Calculated properties

Compound, Space group, Theory, Remark, Result
ZrTi5, P-62m, r²SCAN, -, states at the Fermi level 0.93 per eV per atom
Tl2WF6, P21/c, r2SCAN+U, -, hole mass (at 11° from a) 5.4 m_e; hole mass (along b) 13 m_e; hole mass (at 11° from the normal to the ab plane) 30 m_e
LaAg(SO4)2, "P-1, no. 2", r²SCAN, -, field gradient Vzz (Ag) 3.78 ×10²¹ V/m²; field gradient's asymmetry (Ag) 0.41; field gradient Vzz (La) -3.15 ×10²¹ V/m²; field gradient's asymmetry (La) 0.42; quadrupole coupling size (La) 15.7 MHz; highest NQR line (La) 3.30 MHz
La6Ge2Se3S, "C2/m, no. 12", r2SCAN+rVV10, -, permittivity at 633 nm (ε1) 3.6; permittivity at 633 nm (ε2) 7.0
Eu(SH)Br, "P63mc, no. 186", r2SCAN+rVV10, -, site moments (Eu) 6.85 μB
Ba4SrPu3O12, C2/m, r2SCAN+U, -, nearest neighbours (Pu–O) 2.03 Å; nearest neighbours (Sr–O) 2.39 Å; nearest neighbours (Ba–O) 2.79 Å
CaAu2Zn2Ga2, "R-3m, no. 166", r²SCAN, -, colour CIELAB (L*) 81; colour CIELAB (a*) 3; colour CIELAB (b*) 4; colour CIELAB (C*) 5
CaY2Pt3, P4/mmm, r²SCAN, -, states at the Fermi level 0.46 per eV per atom
Y2ScAu6, "C2/m, no. 12", r²SCAN, -, width of hyperbolic range 0.00 eV; mean interband ε2 from 800 to 2500 nm 31
Sr3B2Se6, "C2/c, no. 15", r2SCAN+rVV10, -, field gradient Vzz (B) 2.44 ×10²¹ V/m²; field gradient's asymmetry (B) 0.05; quadrupole coupling size (B) 2.40 MHz; highest NQR line (B) 1.20 MHz
Mg4RhPt3, "P4/mmm, no. 123", r²SCAN, elastically unstable, elastic constant (C11) 115 GPa; elastic constant (C12) 167 GPa; elastic constant (C13) 111 GPa; elastic constant (C33) 201 GPa; elastic constant (C44) 84.8 GPa; elastic constant (C66) 88.7 GPa
SrLaCu2Si2, "P-3m1, no. 164", r²SCAN, -, shear modulus 42.2 GPa; Young's modulus 106 GPa; Poisson ratio 0.26; density 5.13 g/cm³; hydrostatic bulk modulus 71.7 GPa; universal anisotropy index 0.06